Calculated properties

Crystal & Space group & Theory & Result \\
\hline
Pt2CuSn4 & R-3m & r2SCAN meta-GGA & interband part of Im ε(ω) at a photon energy of 3 eV 13; interband part of Im ε(ω) at a photon energy of 5 eV 7.3 \\
ScSr$_3$Zn$_4$ & P4/mmm, tetragonal & r2SCAN meta-GGA & interband part of Im ε(ω) at a photon energy of 3 eV 6.4; interband part of Im ε(ω) at a photon energy of 5 eV 4.5 \\
LaNiP$_2$V & I$\bar{4}$m2, tetragonal & r2SCAN meta-GGA & interband part of Im ε(ω) at a photon energy of 3 eV 9.0; interband part of Im ε(ω) at a photon energy of 5 eV 9.5 \\
Si$_5$Sr$_3$ & P$\bar{6}$2m, hexagonal & r2SCAN meta-GGA & interband part of Im ε(ω) at a photon energy of 0.5 eV 7.3; interband part of Im ε(ω) at a photon energy of 0.75 eV 14; interband part of Im ε(ω) at a photon energy of 1 eV 13; interband part of Im ε(ω) at a photon energy of 1.25 eV 10; interband part of Im ε(ω) at a photon energy of 1.5 eV 7.6; interband part of Im ε(ω) at a photon energy of 2 eV 13 \\
Hf$_2$RhRu & Pmma, orthorhombic & r2SCAN meta-GGA & interband part of Im ε(ω) at a photon energy of 0.5 eV 66; interband part of Im ε(ω) at a photon energy of 0.75 eV 30; interband part of Im ε(ω) at a photon energy of 1 eV 19; interband part of Im ε(ω) at a photon energy of 1.25 eV 18; interband part of Im ε(ω) at a photon energy of 1.5 eV 15; interband part of Im ε(ω) at a photon energy of 2 eV 14 \\
Al$_3$La$_2$Pt & P6$_3$/mmc, hexagonal & r2SCAN meta-GGA & interband part of Im ε(ω) at a photon energy of 3 eV 13; interband part of Im ε(ω) at a photon energy of 5 eV 8.3 \\
In$_4$MgSn & P$\bar{6}$m2, hexagonal & r2SCAN meta-GGA & interband part of Im ε(ω) at a photon energy of 3 eV 3.8; interband part of Im ε(ω) at a photon energy of 5 eV 0.95 \\
CmCr2B6 & Immm & r2SCAN meta-GGA & interband part of Im ε(ω) at a photon energy of 3 eV 14; interband part of Im ε(ω) at a photon energy of 5 eV 9.9 \\
Ca$_3$RhSi$_3$ & Cmcm, orthorhombic & r2SCAN meta-GGA & interband part of Im ε(ω) at a photon energy of 3 eV 8.8; interband part of Im ε(ω) at a photon energy of 5 eV 7.4 \\
Ge$_3$MgSr$_2$Zn$_4$ & P$\bar{4}$m2, tetragonal & r2SCAN meta-GGA & interband part of Im ε(ω) at a photon energy of 3 eV 19; interband part of Im ε(ω) at a photon energy of 5 eV 5.8 \\
MnTa$_2$V & P4/mmm, tetragonal & r2SCAN meta-GGA & interband part of Im ε(ω) at a photon energy of 3 eV 23; interband part of Im ε(ω) at a photon energy of 5 eV 14 \\
Mo$_4$Ti & R$\bar{3}$m, rhombohedral & r2SCAN meta-GGA & interband part of Im ε(ω) at a photon energy of 0.5 eV 93; interband part of Im ε(ω) at a photon energy of 0.75 eV 58; interband part of Im ε(ω) at a photon energy of 1 eV 54; interband part of Im ε(ω) at a photon energy of 1.25 eV 52; interband part of Im ε(ω) at a photon energy of 1.5 eV 40; interband part of Im ε(ω) at a photon energy of 2 eV 30 \\
O$_6$PtSbSr & P312, trigonal & r2SCAN meta-GGA & interband part of Im ε(ω) at a photon energy of 0.5 eV 7.1; interband part of Im ε(ω) at a photon energy of 0.75 eV 1.8; interband part of Im ε(ω) at a photon energy of 1 eV 0.08; interband part of Im ε(ω) at a photon energy of 1.25 eV 2.5; interband part of Im ε(ω) at a photon energy of 1.5 eV 1.8; interband part of Im ε(ω) at a photon energy of 2 eV 0.90 \\
Mg4Ag5 & Immm & r2SCAN meta-GGA & interband part of Im ε(ω) at a photon energy of 3 eV 6.2; interband part of Im ε(ω) at a photon energy of 5 eV 2.5 \\
P$_3$Pd$_3$Sr$_2$ & Immm, orthorhombic & r2SCAN meta-GGA & interband part of Im ε(ω) at a photon energy of 0.5 eV 32; interband part of Im ε(ω) at a photon energy of 0.75 eV 28; interband part of Im ε(ω) at a photon energy of 1 eV 19; interband part of Im ε(ω) at a photon energy of 1.25 eV 13; interband part of Im ε(ω) at a photon energy of 1.5 eV 13; interband part of Im ε(ω) at a photon energy of 2 eV 9.6 \\
Au$_6$InMg$_5$ & Immm, orthorhombic & r2SCAN meta-GGA & interband part of Im ε(ω) at a photon energy of 3 eV 3.4; interband part of Im ε(ω) at a photon energy of 5 eV 3.0 \\